InGaZnO₄ quenched into the amorphous state at 270 K ps⁻¹, In atom (neighbours O at 2.11, 2.12, 2.12, 2.17 and 2.21 Å; nearest metal Zn at 3.13 Å; 4.8 Å from the defect) at an O vacancy (charge +1; the missing O was bonded to 1 In, 1 Ga and 2 Zn; nearest metals Ga at 1.9 Å, In at 2.2 Å, Zn at 2.4 Å, Zn at 2.6 Å and Ga at 3.4 Å) by DFT-r2SCAN (remark: not checked against measurements; a learned potential made the glass; this method's Ga and In couplings were 30 to 70% too small in two measured radicals; the isotropic part lacks core polarization; this form is never the stable one in HSE06) -> ¹¹⁵In isotropic hyperfine coupling constant 43.4 MHz, smallest-magnitude principal value of the ¹¹⁵In hyperfine tensor 41.5 MHz, ¹¹⁵In HFCC (intermediate-magnitude principal component) 41.8 MHz, strongest principal hyperfine coupling to the indium-115 nucleus 47.0 MHz